Calculated properties

Crystal & Space group & Case & Functional & Result \\
\hline
Pt2GeSi & - & (001) film, about 11 Å thick (on the ordered crystal's own axes), with Sn for the outermost Si & PBEsol & DOS within ~0.2 eV of EF 0.262 states/eV per atom \\
ordered Ga₀.₅Al₀.₅Sb & R3m & - & PET-OMAD-S (machine-learned potential) & formation energy per atom -0.12 eV atom⁻¹ \\